DFT results

[BEEF-vdW] AgMgP (P4/nmm, No. 129) (remark: without LO-TO splitting): highest zone-center phonon = 315 cm⁻¹